Simulation summary

Task: estimate the DFT (PBE) result for the (001) surface plane of oP10-iron tetraboride (film 4.5 angstroms in thickness) (remark: doubtful).
Answer: surface energy γ 2.57 J/m²

Q: What does PET-OMAD-S (machine-learned potential) give for the (10-10) surface plane of GaIn5N6 (P31m) (film 5.2 angstroms in thickness)?
A: The surface energy γ is 1.51 J/m².

Task: estimate the DFT (PBE) result for the (001) surface of pyrite-type NiS2 (Pa-3) (5.5 Å film) (remark: doubtful: it includes the strain energy of another functional's geometry).
Answer: surface energy γ 0.11 J/m²

Task: estimate the MACE-MPA-0 (machine-learned potential) result for the (11-20) surface of Hf2Zr2CN3 (P-3m1) (6.3 Å film).
Answer: surface energy γ 2.42 J/m²

Task: estimate the DFT (PBEsol) result for the (100) surface of ZrTiGe2Si2 (C2) (4.4 Å film).
Answer: surface energy γ 1.49 J/m²

Q: What does MACE-MPA-0 (machine-learned potential) give for the (11-20) surface plane of ordered NiSb0.5As0.5 (P-6m2) (film 5.6 angstroms in thickness)?
A: The surface energy γ is 0.91 J/m².

Task: estimate the PET-OMat-S (machine-learned potential) result for the (110) surface plane of TaTiGe2Si2 (F222) (film 6.3 angstroms in thickness).
Answer: surface energy γ 1.58 J/m²

Task: estimate the RPBE result for the (10-10) surface plane of Ga3In2AlAs6 (P31m) (film 12.3 angstroms in thickness) (remark: doubtful: it includes the strain energy of another functional's geometry).
Answer: surface energy γ 0.35 J/m²

Task: estimate the DFT (PBEsol) result for the (11-20) surface plane of Al6NiPt3 (P3m1) (film 6.2 angstroms in thickness).
Answer: surface energy γ 1.65 J/m²

Q: What does EAM (force field) give for the (010) surface plane of TaTi (Cmmm) (film 13.9 angstroms in thickness)?
A: The surface energy γ is 1.65 J/m².

Q: What does PW91 give for the (001) surface plane of indium bismuthide (P4/nmm) (film 19.5 angstroms in thickness) (remark: doubtful: it includes the strain energy of another functional's geometry)?
A: The surface energy γ is 0.14 J/m².

Task: estimate the DFT (PBEsol) result for the (100) surface plane of Cu2Co (C2/m) (film 6.1 angstroms in thickness).
Answer: surface energy γ 2.20 J/m²

Task: estimate the PET-OMat-S (machine-learned potential) result for the (0001) surface plane of hcp lead (film 17.5 angstroms in thickness).
Answer: surface energy γ 0.24 J/m²
Measurements on Pb (Fm-3m) find a mean surface energy of 0.56 J/m² (generally measured just below melting point).

Task: estimate the DFT (PBEsol) result for the (110) surface of rock-salt SnSe (Fm-3m) (14.7 Å film).
Answer: surface energy γ 0.44 J/m²

Q: What does PET-OMAD-S (machine-learned potential) give for the (11-20) surface plane of α-lithium aluminate (film 14.0 angstroms in thickness)?
A: The surface energy γ is 2.19 J/m².

Task: estimate the CHGNet 0.3.0 (machine-learned potential) result for the (0001) surface plane of C40 niobium digermanide (film 11.4 angstroms in thickness).
Answer: surface energy γ 0.70 J/m²